Crystal & Space group & Method & Result \\
\hline
TiSnGe2O8 & Immm & hybrid DFT (HSE06) & density 5.946 g/cm3; mean nearest-neighbour distance 1.913 Å; a-axis length 5.930 Å; cell parameter along the b axis 6.402 Å; cell length c 6.471 Å; average distance between Sn and its 6 nearest neighbours 2.034 Å \\
Li$_{8}$O$_{2}$BrCl$_{3}$ & Amm2, No. 38 & hybrid DFT (HSE06) & density 2.378 g/cm3; mean nearest-neighbour distance 2.107 Å; a-axis length 5.419 Å; cell parameter along the b axis 5.420 Å; cell length c 13.02 Å; average distance between Br and its 9 nearest neighbours 2.755 Å \\